Q: What does r2SCAN+rVV10 give for a Hf atom (in C6H18HfN3; bonded to 3 N, and to 3 O of the surface) of the adsorbed product of the step Hf(NMe2)4 → Hf(NMe2)3* + NMe2* on clean (101) face of TiO2 in the anatase structure (coverage 0.86 per nm²) (remark: the product may have lower forms)?
A: The minimum Hf–N bond length is 2.04 Å, the distance from Hf to its farthest bonded N neighbor is 2.27 Å, the minimum adsorbate–substrate bond length d(Hf–O) is 2.06 Å, the largest Hf(adsorbate)–O(surface) bond distance is 2.26 Å and the height z (z = 0 at the top heavy atom of the adsorbate-free surface) is 1.2 Å.

Task: estimate the r2SCAN+rVV10 result for a Hf atom (bonded to 4 N, and to 2 F of the surface) of intact adsorbed Hf(NMe2)4 on F-terminated m-HfO2(-111) (18.3 F nm⁻²) (coverage 0.76 per nm²) (remark: the surface is metastable, as it has a lower form; a bond of the surface opens).
Answer: minimum Hf–N bond length 1.99 Å, distance from Hf to its farthest bonded N neighbor 2.35 Å, minimum adsorbate–substrate bond length d(Hf–F) 2.15 Å, largest Hf(adsorbate)–F(surface) bond distance 2.49 Å and height z (z = 0 at the top heavy atom of the adsorbate-free surface) 1.6 Å